First-principles data

According to DFT-HSE06, a manganese atom occupying a gallium lattice site in β-gallium sesquioxide in No. 12 (charge -1, spin 5/2, on the Ga site with 6 O at a mean 2.00 Å, about Cs symmetry, nucleus: Ga with 4 O at 1.84 Å, 3.49 Å from the atom with the most spin, mean of 2 alike) (remark: the isotropic part lacks core polarization) has a ⁶⁹Ga A-tensor eigenvalue of least magnitude of 2.80 MHz, a middle principal value of A(⁶⁹Ga) by magnitude of 3.25 MHz and a ⁶⁹Ga A-tensor eigenvalue of largest magnitude of 4.18 MHz.
According to DFT-HSE06, a scandium atom occupying a gallium lattice site paired with an arsenic atom occupying a nitrogen lattice site in gallium mononitride (charge +2, spin 1, about Cs symmetry, nucleus: Ga with 3 N at 1.89 to 1.91 Å and 1 As at 2.39 Å, 2.39 Å from the atom with the most spin) (remark: the isotropic part lacks core polarization) has a ⁶⁹Ga A-tensor eigenvalue of least magnitude of -45.4 MHz, a middle principal value of A(⁶⁹Ga) by magnitude of -84.6 MHz and a ⁶⁹Ga A-tensor eigenvalue of largest magnitude of -85.4 MHz.
According to DFT-HSE06, Ga on P's site in zinc-blende GaP in F-43m (charge -1, spin 1/2, about Cs symmetry, nucleus: Ga with 1 Ga at 2.35 Å and 3 P at 2.37 to 2.38 Å, 2.35 Å from the atom with the most spin) (remark: the isotropic part lacks core polarization) has a ⁶⁹Ga A-tensor eigenvalue of least magnitude of -54.3 MHz, a middle principal value of A(⁶⁹Ga) by magnitude of -56.0 MHz and a ⁶⁹Ga A-tensor eigenvalue of largest magnitude of -57.9 MHz.